## Al2 Bi1 La1 O6 [R32, No. 155]
DFT-LDA results
remark: doubtful
hole eff. mass (directional harmonic avg.): 1.740 m_0

## Pb1 S1 Se1 Zn1 [P3m1, No. 156]
r²SCAN+rVV10 results
hole eff. mass (directional harmonic avg.): 0.667 m_0

## ordered Mg0.75Zn0.25S [C2/m, No. 12]
GGA-PBEsol results
remark: doubtful
hole eff. mass (directional harmonic avg.): 0.695 m_0

## Ga1 In1 Lu2 O6 [P-6m2, No. 187]
r²SCAN results
hole eff. mass (directional harmonic avg.): 1.289 m_0

## La1 Nb2 O8 Y1 [P2, No. 3], under biaxial strain of +1.5% in the (100) plane
r²SCAN results
hole eff. mass (directional harmonic avg.): 2.007 m_0
energy relative to the unstrained structure: 4.098 meV per atom
average in-plane normal stress (+ tensile, − compressive): 3.563 GPa

## Au1 C2 N2 Na1 [R-3, No. 148], at 5 GPa
GGA-PBEsol results
remark: doubtful
hole eff. mass (directional harmonic avg.): 0.081 m_0

## O7 Sb2 Sn2 [P21/c, No. 14]
GGA-PBE results
hole eff. mass (directional harmonic avg.): 2.848 m_0

## Al1 As1 B1 N1 [P-6m2, No. 187]
r²SCAN+SOC results
remark: doubtful
hole eff. mass (directional harmonic avg.): 1.028 m_0

## ordered Sn0.1Si0.4Ge0.5 [I-4, No. 82]
r²SCAN results
hole eff. mass (directional harmonic avg.): 0.139 m_0

## bismuth sodium titanate [P4mm, No. 99]
PW91 results
remark: doubtful: it relaxed to a cell whose proportions differ from the given one's by over 8%
hole eff. mass (directional harmonic avg.): 1.529 m_0
polycrystalline shear modulus in the Voigt-Reuss-Hill approximation: 25.56 GPa
Hill-averaged Young's modulus: 67.83 GPa
single-crystal elastic constant C11: 219.8 GPa
single-crystal elastic constant C12: 51.56 GPa

## In5Ga3O12 [P1], +2% biaxial strain in the (001) plane
GGA-PBE results
remark: doubtful
hole eff. mass (directional harmonic avg.): 3.175 m_0

## ordered Ge0.5Si0.5C [P-4m2, No. 115]
GLLB-SC results
hole eff. mass (directional harmonic avg.): 0.417 m_0

## Cd3 Se1 Te3 Zn1 [R3m, No. 160], at 1 GPa
r²SCAN results
hole eff. mass (directional harmonic avg.): 0.243 m_0

## Ba1 Br6 Cs4 [R-3c, No. 167], under uniaxial strain of +3.6% in the [11-20] direction, other dimensions fixed
GGA-PBE results
remark: doubtful
hole eff. mass (directional harmonic avg.): 2.277 m_0

## W4S5Se3 [P3m1], -1.5% biaxial strain in the (0001) plane
DFT-LDA results
hole eff. mass (directional harmonic avg.): 0.851 m_0

## Bi1 Ga1 In2 Se6 [R3, No. 146], sheared by +5.4% between the [11-20] and [0001] axes
GGA-PBEsol results
remark: doubtful
hole eff. mass (directional harmonic avg.): 0.576 m_0

## AgBiCl4, sheet, +1% uniaxial strain along a shortest lattice vector
GGA-PBE results
remark: doubtful
hole eff. mass (directional harmonic avg.): 1.660 m_0

## Ge2 O6 Ti1 Zr1 [P4/mmm, No. 123]
GGA-PBEsol results
remark: doubtful
hole eff. mass (directional harmonic avg.): 1.531 m_0

## ordered Hf0.5Zr0.5O2 [I41/a, No. 88], ε_[001] = +1.5%, uniaxial
optB88-vdW results
hole eff. mass (directional harmonic avg.): 1.264 m_0

## tetragonal calcium chloride
SCAN results
hole eff. mass (directional harmonic avg.): 2.067 m_0

## Au2 Cs1 O4 Rb1 [Amm2, No. 38]
GGA-PBEsol results
hole eff. mass (directional harmonic avg.): 2.023 m_0

## ordered Sn0.2Si0.8C [R3m, No. 160]
GFN1-xTB (tight binding) results
hole eff. mass (directional harmonic avg.): 1.028 m_0

## Ba1 O6 Sr1 Zr2 [R3m, No. 160], under biaxial strain of +1.5% in the (0001) plane
GGA-PBEsol results
hole eff. mass (directional harmonic avg.): 1.319 m_0
energy relative to the unstrained structure: 5.416 meV per atom
average in-plane normal stress (+ tensile, − compressive): 4.186 GPa

## hafnium tetrachloride [P2/c, No. 13], ε_[001] = -0.5%, uniaxial
PBE+D3(BJ) results
remark: doubtful
hole eff. mass (directional harmonic avg.): 1.688 m_0

## ordered W0.75Mo0.25O3 [P4, No. 75], -3% biaxial strain in (001), no Poisson relaxation
r²SCAN+rVV10 results
hole eff. mass (directional harmonic avg.): 0.946 m_0
energy relative to the unstrained structure: 20.15 meV per atom
average in-plane normal stress (+ tensile, − compressive): -9.124 GPa

## Cu1 I1 Te2 [P21/c, No. 14]
r²SCAN results
remark: doubtful
hole eff. mass (directional harmonic avg.): 0.822 m_0

## S1 Se1 Te1 Zn3 [P3m1, No. 156]
GGA-PBE results
hole eff. mass (directional harmonic avg.): 0.209 m_0
polycrystalline shear modulus in the Voigt-Reuss-Hill approximation: 26.21 GPa
Hill-averaged Young's modulus: 67.67 GPa
single-crystal elastic constant C11: 93.53 GPa
single-crystal elastic constant C12: 35.39 GPa

## Al1 Ga1 O6 Sc2 [R3, No. 146]
GGA-PBE results
remark: doubtful
hole eff. mass (directional harmonic avg.): 1.313 m_0

## GaAl7P8 [R3m], +2% biaxial strain in the (11-20) plane
GGA-PBEsol results
hole eff. mass (directional harmonic avg.): 0.352 m_0
energy relative to the unstrained structure: 8.758 meV per atom
average in-plane normal stress (+ tensile, − compressive): 3.419 GPa

## Ga2 La1 Lu1 O6 [I-42m, No. 121]
r²SCAN+rVV10 results
hole eff. mass (directional harmonic avg.): 0.961 m_0

## Hf2 O8 Sn1 Zr1 [I-42m, No. 121]
mBJ results
hole eff. mass (directional harmonic avg.): 1.892 m_0

## SiGe5N8 [Pm], -0.5% uniaxial strain along [010]
DFT-LDA results
remark: doubtful
hole eff. mass (directional harmonic avg.): 5.834 m_0